Relaxed structures from a DFT study of AlI3 adsorbed on Al-terminated Ni2Al3(10-11)

They can include metastable forms and reference structures, such as a clean host or a free molecule. Learned potentials proposed many of the starting structures, and made any amorphous part.

A slab (Al61I3Ni30), relaxed in rev-vdW-DF2 with the first 50 atoms held:
94
Lattice="11.7163 0 0 -5.5533 10.3166 0 0 0 27.5" pbc="T T F"
Al 5.361 1.13 6
Al 1.908 3.193 6
Al -1.546 5.256 6
Al 6.716 7.32 6
Al 3.262 9.383 6
Al 2.685 0.572 6.108
Al 8.154 1.882 6.054
Al -0.769 2.635 6.108
Al 4.7 3.946 6.054
Al 7.493 4.698 6.108
Al 1.246 6.009 6.054
Al 4.039 6.762 6.108
Al -2.208 8.072 6.054
Al 0.585 8.825 6.108
Al 6.055 10.136 6.054
Ni 9.837 0.777 7.418
Ni 6.383 2.841 7.418
Ni 2.929 4.904 7.418
Ni -0.524 6.967 7.418
Ni -3.978 9.031 7.418
Ni 7.162 0.221 7.528
Ni 3.708 2.284 7.528
Ni 0.254 4.348 7.528
Ni -3.2 6.411 7.528
Ni 5.063 8.474 7.528
Al 2.598 0.427 8.839
Al -0.856 2.49 8.839
Al 7.407 4.553 8.839
Al 3.953 6.617 8.839
Al 0.499 8.68 8.839
Al 5.391 1.179 8.892
Al 8.184 1.932 8.946
Al 1.937 3.243 8.892
Al 4.73 3.995 8.946
Al -1.517 5.306 8.892
Al 1.276 6.059 8.946
Al 6.746 7.369 8.892
Al -2.178 8.122 8.946
Al 3.292 9.433 8.892
Al 6.085 10.185 8.946
Ni 7.074 0.074 10.257
Ni 3.62 2.138 10.257
Ni 0.166 4.201 10.257
Ni -3.287 6.264 10.257
Ni 4.975 8.328 10.257
Ni 0.945 1.582 10.366
Ni 9.207 3.645 10.366
Ni 5.753 5.708 10.366
Ni 2.299 7.771 10.366
Ni -1.155 9.835 10.366
Al 8.119 1.797 11.644
Al 4.651 3.864 11.643
Al 1.188 5.937 11.644
Al 2.619 0.461 11.742
Al -0.842 2.509 11.711
Al 7.426 4.583 11.716
Al 3.969 6.648 11.716
Al -2.274 7.982 11.682
Al 0.51 8.701 11.711
Al 6.006 10.034 11.682
Al 5.432 1.223 11.753
Al 1.956 3.299 11.753
Al -1.485 5.347 11.763
Al 6.772 7.414 11.752
Al 3.312 9.48 11.763
Ni 0.837 1.411 13.18
Ni 9.098 3.464 13.2
Ni 5.636 5.511 13.201
Ni 2.192 7.589 13.2
Ni -1.253 9.659 13.18
Ni 9.919 0.845 13.283
Ni 6.456 2.93 13.258
Ni 2.974 5.01 13.258
Ni -0.504 7.071 13.283
Ni -3.93 9.112 13.283
Al 5.365 1.117 14.44
Al 8.007 1.589 14.412
Al 1.895 3.19 14.44
Al 4.517 3.638 14.409
Al 1.058 5.74 14.412
Al 6.715 7.318 14.419
Al 2.711 0.616 14.531
Al -0.725 2.72 14.462
Al 7.519 4.766 14.48
Al -1.607 5.281 14.452
Al 4.087 6.816 14.48
Al 0.64 8.903 14.462
Al 3.313 9.341 14.452
Al -2.312 7.934 14.618
Al 5.983 9.979 14.619
Al 2.586 0.401 17.04
I 11.606 0.05 17.384
I -2.004 8.174 17.384
I 3.491 1.91 18.855

A slab (Al61I3Ni30), relaxed in rev-vdW-DF2 with the first 50 atoms held:
94
Lattice="11.7163 0 0 -5.5533 10.3166 0 0 0 27.5" pbc="T T F"
Al 5.361 1.13 6
Al 1.908 3.193 6
Al -1.546 5.256 6
Al 6.716 7.32 6
Al 3.262 9.383 6
Al 2.685 0.572 6.108
Al 8.154 1.882 6.054
Al -0.769 2.635 6.108
Al 4.7 3.946 6.054
Al 7.493 4.698 6.108
Al 1.246 6.009 6.054
Al 4.039 6.762 6.108
Al -2.208 8.072 6.054
Al 0.585 8.825 6.108
Al 6.055 10.136 6.054
Ni 9.837 0.777 7.418
Ni 6.383 2.841 7.418
Ni 2.929 4.904 7.418
Ni -0.524 6.967 7.418
Ni -3.978 9.031 7.418
Ni 7.162 0.221 7.528
Ni 3.708 2.284 7.528
Ni 0.254 4.348 7.528
Ni -3.2 6.411 7.528
Ni 5.063 8.474 7.528
Al 2.598 0.427 8.839
Al -0.856 2.49 8.839
Al 7.407 4.553 8.839
Al 3.953 6.617 8.839
Al 0.499 8.68 8.839
Al 5.391 1.179 8.892
Al 8.184 1.932 8.946
Al 1.937 3.243 8.892
Al 4.73 3.995 8.946
Al -1.517 5.306 8.892
Al 1.276 6.059 8.946
Al 6.746 7.369 8.892
Al -2.178 8.122 8.946
Al 3.292 9.433 8.892
Al 6.085 10.185 8.946
Ni 7.074 0.074 10.257
Ni 3.62 2.138 10.257
Ni 0.166 4.201 10.257
Ni -3.287 6.264 10.257
Ni 4.975 8.328 10.257
Ni 0.945 1.582 10.366
Ni 9.207 3.645 10.366
Ni 5.753 5.708 10.366
Ni 2.299 7.771 10.366
Ni -1.155 9.835 10.366
Al 8.107 1.795 11.641
Al 4.661 3.859 11.64
Al 6.002 10.059 11.643
Al 2.604 0.454 11.714
Al -0.833 2.531 11.743
Al 7.437 4.588 11.735
Al -1.482 5.364 11.741
Al 1.196 5.93 11.652
Al 3.968 6.636 11.706
Al 6.761 7.438 11.732
Al -2.267 7.987 11.674
Al 0.51 8.695 11.706
Al 5.418 1.216 11.761
Al 1.98 3.287 11.753
Al 3.314 9.469 11.757
Ni 9.887 0.842 13.218
Ni 0.814 1.407 13.222
Ni 6.428 2.911 13.241
Ni 9.095 3.448 13.227
Ni 5.66 5.509 13.201
Ni 2.199 7.585 13.209
Ni -1.264 9.666 13.188
Ni 2.982 5.001 13.262
Ni -0.495 7.073 13.263
Ni -3.907 9.116 13.268
Al 8.007 1.61 14.431
Al 1.84 3.217 14.434
Al 4.523 3.667 14.425
Al -1.571 5.254 14.415
Al 1.071 5.764 14.438
Al 4.123 6.843 14.449
Al 6.797 7.268 14.387
Al 5.902 9.847 14.431
Al 2.711 0.656 14.475
Al 5.354 1.114 14.463
Al 0.624 8.881 14.461
Al 3.262 9.368 14.453
Al -0.809 2.589 14.617
Al 7.473 4.658 14.584
Al -2.297 7.924 14.605
Al -2.203 5.457 16.943
I 10.589 2.075 17.197
I 6.903 4.48 17.307
I -2.239 8.319 17.329

A slab (Al61I3Ni30), relaxed in rev-vdW-DF2 with the first 50 atoms held:
94
Lattice="11.7163 0 0 -5.5533 10.3166 0 0 0 27.5" pbc="T T F"
Al 5.361 1.13 6
Al 1.908 3.193 6
Al -1.546 5.256 6
Al 6.716 7.32 6
Al 3.262 9.383 6
Al 2.685 0.572 6.108
Al 8.154 1.882 6.054
Al -0.769 2.635 6.108
Al 4.7 3.946 6.054
Al 7.493 4.698 6.108
Al 1.246 6.009 6.054
Al 4.039 6.762 6.108
Al -2.208 8.072 6.054
Al 0.585 8.825 6.108
Al 6.055 10.136 6.054
Ni 9.837 0.777 7.418
Ni 6.383 2.841 7.418
Ni 2.929 4.904 7.418
Ni -0.524 6.967 7.418
Ni -3.978 9.031 7.418
Ni 7.162 0.221 7.528
Ni 3.708 2.284 7.528
Ni 0.254 4.348 7.528
Ni -3.2 6.411 7.528
Ni 5.063 8.474 7.528
Al 2.598 0.427 8.839
Al -0.856 2.49 8.839
Al 7.407 4.553 8.839
Al 3.953 6.617 8.839
Al 0.499 8.68 8.839
Al 5.391 1.179 8.892
Al 8.184 1.932 8.946
Al 1.937 3.243 8.892
Al 4.73 3.995 8.946
Al -1.517 5.306 8.892
Al 1.276 6.059 8.946
Al 6.746 7.369 8.892
Al -2.178 8.122 8.946
Al 3.292 9.433 8.892
Al 6.085 10.185 8.946
Ni 7.074 0.074 10.257
Ni 3.62 2.138 10.257
Ni 0.166 4.201 10.257
Ni -3.287 6.264 10.257
Ni 4.975 8.328 10.257
Ni 0.945 1.582 10.366
Ni 9.207 3.645 10.366
Ni 5.753 5.708 10.366
Ni 2.299 7.771 10.366
Ni -1.155 9.835 10.366
Al 8.098 1.806 11.645
Al 4.637 3.876 11.644
Al -2.239 7.984 11.644
Al 6.015 10.05 11.645
Al 2.619 0.447 11.712
Al 5.408 1.239 11.75
Al -0.838 2.52 11.711
Al 7.414 4.582 11.712
Al 1.188 5.912 11.692
Al 3.968 6.656 11.737
Al 6.79 7.412 11.75
Al 0.526 8.712 11.737
Al 3.326 9.489 11.736
Al 1.968 3.28 11.755
Al -1.499 5.35 11.755
Ni 9.897 0.877 13.247
Ni 0.835 1.383 13.201
Ni 9.085 3.455 13.201
Ni 2.966 4.987 13.237
Ni 5.63 5.536 13.219
Ni -0.468 7.039 13.237
Ni 2.188 7.586 13.245
Ni -1.248 9.645 13.219
Ni 6.428 2.938 13.261
Ni -3.913 9.116 13.261
Al 5.376 1.11 14.434
Al 7.988 1.601 14.426
Al 1.878 3.195 14.443
Al 4.516 3.677 14.42
Al -1.531 5.231 14.443
Al 6.692 7.323 14.434
Al -2.357 7.783 14.42
Al 3.257 9.374 14.397
Al 5.886 9.856 14.426
Al 2.739 0.653 14.457
Al -0.724 2.711 14.464
Al 7.539 4.785 14.457
Al 1.123 5.802 14.592
Al 4.029 6.743 14.593
Al 0.574 8.807 14.594
Al 1.285 6.074 17.098
I 4.016 6.426 17.352
I 0.301 8.645 17.352
I 0.471 4.711 19.065

A slab (Al61I3Ni30), relaxed in rev-vdW-DF2 with the first 50 atoms held:
94
Lattice="11.7163 0 0 -5.5533 10.3166 0 0 0 27.5" pbc="T T F"
Al 5.361 1.13 6
Al 1.908 3.193 6
Al -1.546 5.256 6
Al 6.716 7.32 6
Al 3.262 9.383 6
Al 2.685 0.572 6.108
Al 8.154 1.882 6.054
Al -0.769 2.635 6.108
Al 4.7 3.946 6.054
Al 7.493 4.698 6.108
Al 1.246 6.009 6.054
Al 4.039 6.762 6.108
Al -2.208 8.072 6.054
Al 0.585 8.825 6.108
Al 6.055 10.136 6.054
Ni 9.837 0.777 7.418
Ni 6.383 2.841 7.418
Ni 2.929 4.904 7.418
Ni -0.524 6.967 7.418
Ni -3.978 9.031 7.418
Ni 7.162 0.221 7.528
Ni 3.708 2.284 7.528
Ni 0.254 4.348 7.528
Ni -3.2 6.411 7.528
Ni 5.063 8.474 7.528
Al 2.598 0.427 8.839
Al -0.856 2.49 8.839
Al 7.407 4.553 8.839
Al 3.953 6.617 8.839
Al 0.499 8.68 8.839
Al 5.391 1.179 8.892
Al 8.184 1.932 8.946
Al 1.937 3.243 8.892
Al 4.73 3.995 8.946
Al -1.517 5.306 8.892
Al 1.276 6.059 8.946
Al 6.746 7.369 8.892
Al -2.178 8.122 8.946
Al 3.292 9.433 8.892
Al 6.085 10.185 8.946
Ni 7.074 0.074 10.257
Ni 3.62 2.138 10.257
Ni 0.166 4.201 10.257
Ni -3.287 6.264 10.257
Ni 4.975 8.328 10.257
Ni 0.945 1.582 10.366
Ni 9.207 3.645 10.366
Ni 5.753 5.708 10.366
Ni 2.299 7.771 10.366
Ni -1.155 9.835 10.366
Al 4.656 3.866 11.639
Al 1.19 5.92 11.644
Al -2.26 7.985 11.637
Al 6.004 10.059 11.642
Al 2.612 0.44 11.705
Al 5.404 1.243 11.738
Al 8.101 1.786 11.675
Al -0.842 2.504 11.711
Al 7.416 4.575 11.707
Al 3.962 6.628 11.706
Al 0.513 8.714 11.726
Al 1.962 3.279 11.774
Al -1.498 5.344 11.761
Al 6.768 7.408 11.777
Al 3.333 9.472 11.771
Ni 0.854 1.397 13.2
Ni 9.104 3.473 13.185
Ni 5.633 5.521 13.208
Ni -0.483 7.033 13.233
Ni 2.173 7.596 13.189
Ni -1.261 9.627 13.201
Ni 9.866 0.875 13.266
Ni 6.463 2.927 13.256
Ni 2.989 4.973 13.278
Ni -3.933 9.126 13.268
Al 2.788 0.669 14.442
Al 5.493 1.04 14.388
Al 4.541 3.596 14.399
Al 1.104 5.764 14.43
Al 4.061 6.85 14.449
Al -2.387 7.778 14.407
Al 5.87 9.876 14.412
Al -0.74 2.662 14.476
Al 1.883 3.181 14.481
Al 7.535 4.781 14.461
Al -1.535 5.225 14.461
Al 6.672 7.324 14.478
Al 3.188 9.409 14.483
Al 8.071 1.752 14.611
Al 0.551 8.77 14.585
Al 2.939 9.502 17.012
I 0.392 8.433 17.331
I 8.252 1.933 17.368
I 4.393 8.62 18.895

A slab (Al61I3Ni30), relaxed in rev-vdW-DF2 with the first 50 atoms held:
94
Lattice="11.7163 0 0 -5.5533 10.3166 0 0 0 27.5" pbc="T T F"
Al 5.361 1.13 6
Al 1.908 3.193 6
Al -1.546 5.256 6
Al 6.716 7.32 6
Al 3.262 9.383 6
Al 2.685 0.572 6.108
Al 8.154 1.882 6.054
Al -0.769 2.635 6.108
Al 4.7 3.946 6.054
Al 7.493 4.698 6.108
Al 1.246 6.009 6.054
Al 4.039 6.762 6.108
Al -2.208 8.072 6.054
Al 0.585 8.825 6.108
Al 6.055 10.136 6.054
Ni 9.837 0.777 7.418
Ni 6.383 2.841 7.418
Ni 2.929 4.904 7.418
Ni -0.524 6.967 7.418
Ni -3.978 9.031 7.418
Ni 7.162 0.221 7.528
Ni 3.708 2.284 7.528
Ni 0.254 4.348 7.528
Ni -3.2 6.411 7.528
Ni 5.063 8.474 7.528
Al 2.598 0.427 8.839
Al -0.856 2.49 8.839
Al 7.407 4.553 8.839
Al 3.953 6.617 8.839
Al 0.499 8.68 8.839
Al 5.391 1.179 8.892
Al 8.184 1.932 8.946
Al 1.937 3.243 8.892
Al 4.73 3.995 8.946
Al -1.517 5.306 8.892
Al 1.276 6.059 8.946
Al 6.746 7.369 8.892
Al -2.178 8.122 8.946
Al 3.292 9.433 8.892
Al 6.085 10.185 8.946
Ni 7.074 0.074 10.257
Ni 3.62 2.138 10.257
Ni 0.166 4.201 10.257
Ni -3.287 6.264 10.257
Ni 4.975 8.328 10.257
Ni 0.945 1.582 10.366
Ni 9.207 3.645 10.366
Ni 5.753 5.708 10.366
Ni 2.299 7.771 10.366
Ni -1.155 9.835 10.366
Al 8.095 1.79 11.635
Al 4.667 3.87 11.649
Al 6.001 10.06 11.638
Al 2.606 0.451 11.713
Al 2 3.285 11.735
Al 7.422 4.596 11.733
Al -1.477 5.393 11.669
Al 1.21 5.915 11.675
Al 3.977 6.636 11.731
Al -2.263 8.003 11.651
Al 0.516 8.709 11.715
Al 5.409 1.22 11.772
Al -0.817 2.549 11.761
Al 6.761 7.421 11.771
Al 3.313 9.465 11.77
Ni 9.085 3.458 13.133
Ni 9.875 0.847 13.249
Ni 0.815 1.387 13.214
Ni -0.448 7.054 13.227
Ni 2.189 7.58 13.234
Ni -1.271 9.656 13.216
Ni 6.426 2.921 13.255
Ni 2.973 5.012 13.285
Ni 5.665 5.496 13.275
Ni -3.914 9.117 13.275
Al -1.491 5.202 14.283
Al 2.736 0.707 14.446
Al 8.02 1.662 14.444
Al 1.787 3.24 14.388
Al 4.477 3.611 14.403
Al -2.345 7.757 14.422
Al 5.878 9.825 14.411
Al 5.389 1.094 14.476
Al 4.105 6.84 14.486
Al 6.765 7.27 14.463
Al 0.595 8.86 14.488
Al 3.221 9.385 14.472
Al -0.824 2.596 14.602
Al 7.564 4.671 14.576
Al 1.103 5.814 14.592
Al -0.975 3.362 17.04
I 8.004 4.055 17.286
I 0.534 5.677 17.39
I -0.549 2.004 19.136
